Simulation summary

Formula & System & Functional & Remark & Result \\
\hline
prereaction complex for gas-phase formation of W(HCOO)Br4 and HBr from WBr5 and HCOOH by protonolysis & 2S+1 = 2 & ωB97X-D3(BJ) & - & ΔS(298 K, 1 bar) relative to separated reactants -169.3 J/(mol K); Hirshfeld charge of the first reactant fragment -0.16 e; Nα − Nβ on the first reactant fragment 0.97 \\
the aqueous cleavage of the Si-Ge bond of SiH(GeH3)2-GeH3 (a cluster model of SiGe) by OH⁻ with N(CH3)4⁺ & 3 further explicit waters, etchant at 1 mol/L, its parts already together, associative path & LC-ωPBE-D3(BJ)/SMD//B3LYP-D4 & this method missed its lab check; ωB97M-V's barriers for Ge and SiGe are far above those from measured etch rates & Δ‡G at 25 °C (greatest increase from the reactants or any preceding local minimum) 53.1 kJ/mol; base-10 logarithm of the per-bond Eyring rate in s⁻¹ at 25 °C and a pre-associated etchant concentration of 1 mol L⁻¹ 3.5 \\
gaseous SbH2Me & name: dihydrido(methyl)antimony & binary-encounter-Bethe (BEB) theory on G0W0 levels//ωB97X-D3(BJ) & not checked against measurements & rate coefficient for ionization by electron impact (Maxwell–Boltzmann distribution, k_BT_e = 2 eV) 4e-16 m³/s; rate coefficient for ionization by electron impact (Maxwell–Boltzmann distribution, k_BT_e = 3 eV) 2.9e-15 m³/s; rate coefficient for ionization by electron impact (Maxwell–Boltzmann distribution, k_BT_e = 5 eV) 1.7e-14 m³/s; rate coefficient for ionization by electron impact (Maxwell–Boltzmann distribution, k_BT_e = 10 eV) 7.6e-14 m³/s \\
the second transition state in the aqueous cleavage of the Si-O bond of SiF3-OSi(OSiH3)3 (a cluster model of SiO2) by water (helped by H3PO4) & 3 further explicit waters, etchant at 1 mol/L, associative path; at this point: H transfer & B3LYP-D4/C-PCM & - & Si–O(leaving group) distance 1.648 Å; imaginary frequency magnitude 312 1/cm \\
an O vacancy near the interface of Al2O3 on As-terminated GaAs(001) & 2.5 Å into the amorphous Al2O3 from interface 1, the upper As-terminated (001) face of GaAs against Al2O3, at a site bonded to 3 Al & hybrid DFT (HSE06) & one site in one model; one charge is only metastable; a lower structure may be missing; this method missed its lab check; includes rebonding & mass-weighted distortion ΔQ (+2/0) 9.9 amu^½ Å \\
amorphous In-Ga-O with In:Ga = 3:1 & H atom (of a hydroxyl; nearest O at 1.022 and 1.49 Å; its O has In at 2.18 Å (which has 6 O), In at 2.20 Å (6 O), In at 2.24 Å (6 O)) at interstitial H (charge +1; as a hydroxyl; nearest metals In at 2.4 Å, In at 2.4 Å, In at 2.8 Å, In at 2.9 Å and In at 2.9 Å) & LAK on r²SCAN geometries & such values missed their lab check, which had only other elements; a learned potential made the glass & NQCC C_Q for ²H 0.138 MHz; ηQ 0.18 \\
zinc-blende cadmium(II) telluride & Er on the Cd site (ErCd) & HSE06 + a hydrogenic model with r²SCAN's band mass & spin-orbit coupling matters here, and is left out; this method missed its lab check; 4f levels left out & ε(+1/0) − Ev 1.56 eV; Ec − ε(+1/0) 0.01 eV \\
rutile (titanium(IV) oxide) & Tc on the Ti site (TcTi), charge -1, spin 1, about D2h symmetry, nucleus: Ti with 6 O at 1.93 to 1.99 Å, 3.58 Å from the atom with the most spin, mean of 4 alike & r²SCAN on HSE06 geometries & hardly checked against measurements for such a metal; much of the isotropic part may be the PAW potential's error; the orbital term is left out, and may be large; in a test radical the isotropic part was over 25% off the all-electron value & isotropic part of the ⁴⁷Ti hyperfine tensor -0.73 MHz \\
amorphous In-Ga-O with In:Ga = 1:5 & O atom (bonded to 3 Ga; 3.16 Å from the defect) at an O vacancy holding one H (charge +1; as H on metal; the missing O was bonded to 4 Ga; nearest metals Ga at 1.9 Å, Ga at 2.2 Å, Ga at 2.3 Å, Ga at 2.5 Å and Ga at 3.3 Å) & DFT (r2SCAN) & not checked against measurements; a learned potential made the glass; without the cell's charged background, about 0.2 eV higher per unit of positive charge; with the core hole its sign may differ & O 1s BE shift (initial state only) vs. mean O BE of the defect-free film -0.32 eV; initial-state contribution to the O 1s binding energy shift, referenced to the same atom with no defect present -0.10 eV \\
interfacial Pd in the Mo(110)/Ti-TiN(111) coincidence interface (Ti-terminated TiN) & area per solute 0.98 nm², supercell with 14:13 surface cells, rotation angle 0.8°, in-plane strains in TiN of 0.2% and -2.7% & RPBE & not checked against measurements; an idealized interface, with no sites tried inside the TiN & energy change on moving the solute from a substitutional site in bulk Mo to the most stable segregation site -0.73 eV \\
a 3-atom Nb cluster on TiN(111), with a full layer of F in the places of the next N & lowest form found, including any reaction with the surface & r²SCAN+rVV10 & it reacts with the surface, and a lower structure may well be missing; an idealized termination & minimum Nb–Nb distance within the cluster 2.52 Å; closest contact with a surface F atom 1.89 Å; sum of the Bader charges of the cluster atoms 1.54 e; ms of the cluster (Hirshfeld, net) 0.0 μ_B; adhesion energy of the cluster to the support, without cluster relaxation energy (positive = attractive) 7.44 eV \\
Pca2₁ Hf0.75Zr0.25O2 with 3.12% Ti on the cation sites & stress-free boundary conditions, one quasirandom Hf23Zr8TiO64 simulation cell, whole-cell polarization switching that swaps polar and spacer layers & DFT (r2SCAN) & not checked against measurements; another path to the same state is lower & barrier height for polarization switching 56.2 meV per formula unit \\